Within r2SCAN+rVV10, CsMgSbAs (I4/mmm) is found to have a magnetization M of 0.00 μB per atom.
Gd2Os2O11 (I4/mmm) was studied in r2SCAN, where its magnetization M equals 0.00 μB per atom.
Within r2SCAN+U, tetragonal CaCo4O5 (I-4) is found to have a magnetization M of 0.00 μB per atom.
Nd4N2S3 (C2/m) was studied in PBE (remark: 4f moments left out), where its magnetization M equals 0.00 μB per atom.
Within r2SCAN, monoclinic Na2HfSe3 (C2/m) is found to have a magnetization M of 0.00 μB per atom.
rhombohedral PbBeF6 (R-3) was studied in PBEsol, where its magnetization M equals 0.00 μB per atom.
orthorhombic Cr2O3 (Immm) was studied in r2SCAN+U, where its magnetization M equals 0.00 μB per atom.
TiVNi2Ga2 (P63/mmc) was studied in r2SCAN, where its magnetization M equals 0.00 μB per atom.
Within r2SCAN, RbCl3 (P6222) is found to have a magnetization M of 0.00 μB per atom.
Within PBEsol, Hf3Zr3N (R3) is found to have a magnetization M of 0.00 μB per atom.
Within r2SCAN, hexagonal Cs2K3NaP2 (P-6m2) is found to have a magnetization M of 0.00 μB per atom.
trigonal V4Ir2CN (P-3m1) was studied in r2SCAN, where its magnetization M equals 0.00 μB per atom.
SiH2Br2 (Cmc21) was studied in r2SCAN+D4, where its magnetization M equals 0.00 μB per atom.
monoclinic GaBr3 (P21/c) was studied in r2SCAN+D4, where its magnetization M equals 0.00 μB per atom.
Cu2O(PO4) (C2/m) was studied in r2SCAN, where its magnetization M equals 0.00 μB per atom.
Within r2SCAN+D4, monoclinic ZrCl3 (C2/m) is found to have a magnetization M of 0.00 μB per atom.
Within PBE, orthorhombic LiLaSn2 (Cmcm) is found to have a magnetization M of 0.00 μB per atom.
Within r2SCAN+rVV10, orthorhombic Ba2Lu2S5 (Cmc21) is found to have a magnetization M of 0.00 μB per atom.
orthorhombic BNI (Cmc21) was studied in rev-vdW-DF2, where its magnetization M equals 0.00 μB per atom.
Hg3SiSe2F6 (P-3m1) was studied in r2SCAN+rVV10, where its magnetization M equals 0.00 μB per atom.
Within r2SCAN, cubic Ti8Mo3Rh5 (Pm-3m) is found to have a magnetization M of 0.00 μB per atom.
Within HSE06+D3, orthorhombic PtO2 (Pbcn) is found to have a magnetization M of 0.00 μB per atom.
orthorhombic BiOF (Pnma) was studied in HSE06, where its magnetization M equals 0.00 μB per atom.
Within r2SCANh, monoclinic Li4ZnO3 (Cm) is found to have a magnetization M of 0.00 μB per atom.
monoclinic CoFe2S6 (P21) was studied in r2SCAN+rVV10, where its magnetization M equals 0.11 μB per atom.
Within r2SCAN, triclinic Rb2Cu3ScF12 (P1) (remark: the magnetic order is undecided) is found to have a magnetization M of 0.06 μB per atom.
Within PBE, tetragonal UW4C4 (I4/m) is found to have a magnetization M of 0.12 μB per atom.
monoclinic CuNi4O5 (C2) was studied in r2SCAN, where its magnetization M equals 0.00 μB per atom.
Na2CN2 (C2/m) was studied in r2SCAN, where its magnetization M equals 0.00 μB per atom.
Within PBEsol, rhombohedral SrTiF6 (R-3m) is found to have a magnetization M of 0.00 μB per atom.
Within r2SCAN+D4, triclinic (CH5N)(C2N2S4) (P1) is found to have a magnetization M of 0.00 μB per atom.
Within r2SCAN, orthorhombic K2CoTe2 (Ibam) is found to have a magnetization M of 0.00 μB per atom.